{"formula": "BaTiO3(100) [P4mm] deposited on GeTe(110) [Fm-3m]", "xc": "r2SCAN+rVV10", "work of separation [J/m²]": 0.630, "shortest distance across [Å]": 1.88, "interface dipole [eV]": -0.513}
{"formula": "BaPdS2(010) [Cmcm] deposited on TiO2(101) [P4_2/mnm]", "xc": "r2SCAN+rVV10", "work of separation [J/m²]": 0.582, "shortest distance across [Å]": 2.63, "interface dipole [eV]": -1.32}
{"formula": "TmOI(001) [P4/nmm] deposited on WSe2(0001) [P6_3/mmc]", "xc": "r2SCAN+rVV10", "work of separation [J/m²]": 0.255, "shortest distance across [Å]": 3.90, "interface dipole [eV]": -0.0908}
{"formula": "C(0001) [P6_3/mmc] deposited on NbSb2(001) [C2/m], lattice match 4", "xc": "r2SCAN+rVV10", "work of separation [J/m²]": 0.556, "shortest distance across [Å]": 2.38, "contact potential [eV]": 0.399}
{"formula": "Li2ZrF6(10-10) [P-31m] deposited on HfO2(110) [Pca2_1]", "xc": "r2SCAN+rVV10", "work of separation [J/m²]": 1.20, "shortest distance across [Å]": 1.86, "interface dipole [eV]": -0.573}
{"formula": "Pa(110) [I4/mmm] deposited on Sn(110) [I4_1/amd]", "xc": "r2SCAN+rVV10", "work of separation [J/m²]": 2.27, "shortest distance across [Å]": 3.13, "contact potential [eV]": -0.837}
{"formula": "Nb4O5(100) [P4_2/nmc] deposited on Si2N2O(110) [Cmc2_1]", "xc": "r2SCAN+rVV10", "remark": "this method failed a lab check: work of separation", "work of separation [J/m²]": 2.94}
{"formula": "P4mm PbTiO3(100) on R-3m SrCN2(01-12)", "xc": "r2SCAN+rVV10", "work of separation [J/m²]": 1.43, "shortest distance across [Å]": 2.10, "interface dipole [eV]": 0.975}
{"formula": "YbPd(110) [Pm-3m] deposited on ThRh3(110) [Pm-3m]", "xc": "r2SCAN+rVV10", "work of separation [J/m²]": 3.33, "shortest distance across [Å]": 2.63, "contact potential [eV]": -1.04}
{"formula": "Mg4Ta2O9(0001) [P-3c1] deposited on CdTe(111)B [F-43m]", "xc": "r2SCAN+rVV10", "work of separation [J/m²]": 0.753, "shortest distance across [Å]": 2.23, "interface dipole [eV]": -0.914}
{"formula": "Pt3Sn(111) on SnO2(110) (rutile structure)", "xc": "r2SCAN+rVV10", "remark": "this method failed a lab check: a work of adhesion's change between two substrates", "work of separation [J/m²]": 1.39, "work of adhesion (at most twice the metal's surface energy) [J/m²]": 1.39, "contact angle [degrees]": 101}
{"formula": "RbErO2(10-14) [R-3m] deposited on CuGaS2(110) [I-42d]", "xc": "r2SCAN+rVV10", "work of separation [J/m²]": 0.746, "shortest distance across [Å]": 1.83, "interface dipole [eV]": -2.23}
{"formula": "P-6m2 MoP(10-10) on R-3m HgIn(11-20)", "xc": "r2SCAN+rVV10", "work of separation [J/m²]": 1.36, "shortest distance across [Å]": 2.62, "contact potential [eV]": 1.40}
{"formula": "P21/c Pt5Se4(001) on Pmmn Ag3Sn(100)", "xc": "r2SCAN+rVV10", "work of separation [J/m²]": 1.31, "shortest distance across [Å]": 2.65, "contact potential [eV]": 0.848}
{"formula": "PdCu3(110) [Pm-3m] deposited on AlGa3N4(010) [Cm] [wurtzite (11-20)]", "xc": "r2SCAN+rVV10", "remark": "this method failed a lab check: work of separation", "work of separation [J/m²]": 2.03}
{"formula": "Fm-3m CeO2(110) on F-43m GaP(110)", "xc": "r2SCAN+rVV10", "work of separation [J/m²]": 1.47, "shortest distance across [Å]": 1.91, "interface dipole [eV]": -2.20}
{"formula": "Ca4As2O(001) [I4/mmm] deposited on MgO(100) [Fm-3m]", "xc": "r2SCAN+rVV10", "work of separation [J/m²]": 0.644, "shortest distance across [Å]": 2.47, "interface dipole [eV]": 0.688}
{"formula": "Lu(10-10) [P6_3/mmc] deposited on ZnS(100) [F-43m]", "xc": "r2SCAN+rVV10", "remark": "this method failed a lab check: work of separation", "work of separation [J/m²]": 2.82}
{"formula": "YF3(010) [Pnma] deposited on P(010) [Cmce]", "xc": "r2SCAN+rVV10", "work of separation [J/m²]": 0.268, "shortest distance across [Å]": 3.01, "interface dipole [eV]": 0.0172}
{"formula": "Rb2S3(010) [Cmc2_1] deposited on Cu2ZnSnS4(100) [I-4], lattice match 2", "xc": "r2SCAN+rVV10", "work of separation [J/m²]": 0.639, "shortest distance across [Å]": 2.07, "interface dipole [eV]": -1.13}
{"formula": "Os(0001)/TaN-terminated ε-Fe2N-type Ta2N(−12−11) interface", "xc": "r2SCAN+rVV10", "work of separation [J/m²]": 5.12, "work of adhesion (at most twice the metal's surface energy) [J/m²]": 5.12, "contact angle [degrees]": 66.1, "spacing [Å]": 2.18}
{"formula": "InAs(110) [F-43m] deposited on InP(110) [F-43m]", "xc": "r2SCAN+rVV10", "work of separation [J/m²]": 1.54, "shortest distance across [Å]": 2.54, "interface dipole [eV]": -0.119}
{"formula": "NbC(100) [Fm-3m] deposited on PbSe(100) [Fm-3m]", "xc": "r2SCAN+rVV10", "remark": "this method failed a lab check: work of separation", "work of separation [J/m²]": 0.929}
{"formula": "Fm-3m Co2FeAl(110) on P31c Si3N4(10-10)", "xc": "r2SCAN+rVV10", "remark": "this method failed a lab check: work of separation", "work of separation [J/m²]": 2.50}